Crystal; System; Functional; Remark; Result
adsorbed CH3 on Si-terminated IrSi(011), with lattice axes ordered b < a < c; in-plane cell area 1.57 nm²; RPBE//rev-vdW-DF2; not checked against measurements; "average E_ads at 0.6 adsorbates/nm², negative for exothermic adsorption -2.30 eV; average E_ads at 2.5 adsorbates/nm², negative for exothermic adsorption -2.31 eV; average E_ads at 5.1 adsorbates/nm², negative for exothermic adsorption -2.25 eV; average E_ads at 6.4 adsorbates/nm², negative for exothermic adsorption -2.01 eV; average E_ads at 7.6 adsorbates/nm², negative for exothermic adsorption -1.81 eV; average E_ads at 8.9 adsorbates/nm², negative for exothermic adsorption -1.63 eV"
an adlayer of PF3 on Ni-terminated δ-Ni2Si(100) (axes b < a < c); 1.05 nm² cell; optB88-vdW//rev-vdW-DF2; "not checked against measurements; at best metastable in rev-vdW-DF2; a forced packing, past saturation"; "average E_ads at 6.7 adsorbates/nm², negative for exothermic adsorption -0.94 eV; average E_ads at 7.6 adsorbates/nm², negative for exothermic adsorption -0.57 eV"
NH3 on Ir(211); in-plane cell area 1.09 nm²; rev-vdW-DF2; at best metastable in rev-vdW-DF2; average E_ads at 9.1 adsorbates/nm², negative for exothermic adsorption -0.60 eV
NO on W(110); in-plane cell area 1.14 nm²; r2SCAN+rVV10//rev-vdW-DF2; -; "average E_ads at 7.0 adsorbates/nm², negative for exothermic adsorption -3.77 eV; average E_ads at 8.8 adsorbates/nm², negative for exothermic adsorption -3.39 eV; average E_ads at 10.5 adsorbates/nm², negative for exothermic adsorption -3.07 eV; average E_ads at 14.1 adsorbates/nm², negative for exothermic adsorption -2.63 eV; average E_ads at 15.8 adsorbates/nm², negative for exothermic adsorption -2.35 eV"